Simulation summary

Compound; Case; Functional; Remark; Result
a-SiC:H with 42 at.% H (modeled as Si40C44H60); reaction Si-C + HBr → Si-Br + H-C of one molecule with one Si-C bond, a single representative Si–C bond, 1.88 Å, whose attacked Si has 4 C nearest neighbours and whose leaving C has 2 H and 2 Si at angles of 107°, 108° and 111° to it, after the reaction step; r²SCAN+rVV10; the glass is a bond-switching model; "Bader charge of the attacked Si 2.67 e; Bader charge of the leaving C -0.69 e; Bader charge of the molecule's Br -0.68 e; Bader charge of the transferred H 0.00 e"
bridged organosilica glass (SiCOH) with 25% CH2 and 75% O bridges (simulated as Si32C16O48H32); reaction Si-C + H2S → Si-SH + H-C of one molecule with one Si-C bond, activated complex formed at one 1.84 Å bond taken as typical, where the attacked silicon bonds to 3 O and 1 C and the departing carbon to 2 H and 2 Si, making angles of 110°, 110° and 110° with the bond; r²SCAN+rVV10; "the glass is a bond-switching model; other bonds change too"; "Bader charge of the attacked Si 3.16 e; Bader charge of the leaving C -0.95 e; Bader charge of the molecule's S -0.49 e; Bader charge of the transferred H -0.06 e"